First-principles data

[r2SCAN+SOC] CaPdF6 in Fm-3m: formation energy = -2.50 eV per atom
[r2SCAN] RbRhSe2 in R-3m: formation energy = -0.84 eV per atom
[RPA@r2SCAN] Ni2CuAl3 in P-3m1 (remark: doubtful: it includes the strain energy of another functional's geometry): formation energy = -0.49 eV per atom
[r2SCAN+D3(BJ)] AgBSe2 in C2/m: formation energy = -0.11 eV per atom
[PBEsol] pyrite-type lead(IV) oxide: formation energy = -0.85 eV per atom; vs lab value: PbO2 (tetragonal, P42/mnm): formation enthalpy = -277.4 kJ/mol (298 K)
[r2SCAN] LaHf2Hg3In6 in C2/m: formation energy = -0.25 eV per atom
[MACE-MPA-0 (machine-learned potential)] KSnAs in R3m: formation energy = -0.40 eV per atom
[HSE06] Zr3RhIn3Ge2 in P-62m (remark: doubtful: it includes the strain energy of another functional's geometry): formation energy = -0.54 eV per atom
[LDA] caesium hexachloroniobate(V) in R-3: formation energy = -1.72 eV per atom
[r2SCAN+rVV10+SOC] Mg2Zr2Zn in I4/mmm: formation energy = -0.11 eV per atom
[HSE06] Cs2MoBr5 in P4/mmm (remark: not the ground state): formation energy = -1.44 eV per atom
[rev-vdW-DF2] PdSnSe4 in C2/m: formation energy = -0.30 eV per atom
[HSE06] ordered Rb0.5Cs0.5CdAs in P-3m1: formation energy = -0.47 eV per atom
[PBEsol] cesium titanium(IV) chloride in Fm-3m: formation energy = -1.92 eV per atom; vs lab value: formation enthalpy = -1797 kJ/mol, or -2.069 eV/atom
[PBEsol] MgZr3Ir2NiAl2 in Amm2: formation energy = -0.71 eV per atom
[vdW-DF-cx] Ti3GeO8 in Pmmm: formation energy = -3.03 eV per atom
[HSE06] FrCdICl2 in P4/mmm: formation energy = -1.41 eV per atom
[AM05] CdZnSi2Sb2P2 in C2: formation energy = -0.03 eV per atom
[PBEsol] Sc5FePo6 in P-31m (remark: not the ground state): formation energy = -0.64 eV per atom
[revTPSS] Mo2Ru in I4/mmm: formation energy = 0.23 eV per atom
[HSE06] InAl4N2As3 in R3m (remark: doubtful: it includes the strain energy of another functional's geometry): formation energy = -0.32 eV per atom
[r2SCAN] AgInSTe in Cc: formation energy = -0.47 eV per atom
[rev-vdW-DF2] Ba2CrNbS4O2 in I4/mmm (remark: not the ground state; doubtful: it includes the strain energy of another functional's geometry): formation energy = -1.93 eV per atom
[MACE-MPA-0 (machine-learned potential)] Rb2BiIO6 in Fm-3m: formation energy = -1.20 eV per atom
[TM] gallium orthotantalate in F-43m: formation energy = -2.28 eV per atom
[rVV10] HfPtS2Se2 in P-3m1: formation energy = -1.01 eV per atom
[TM] ordered Hf0.5Zr0.5MnFeP2 in C222: formation energy = -0.93 eV per atom
[HSE06] HfZr2 in P-62m (remark: doubtful: it includes the strain energy of another functional's geometry): formation energy = 0.00 eV per atom
[MACE-MPA-0 (machine-learned potential)] Zr3Zn2In in P4/mmm: formation energy = -0.28 eV per atom
[SCAN] HfAg2Zn in Fm-3m: formation energy = -0.05 eV per atom
[vdW-DF3-opt2] HfZr2S3Se3 in P3m1: formation energy = -1.56 eV per atom
[r2SCAN] Si6CSn2Ge3 in C2: formation energy = 0.19 eV per atom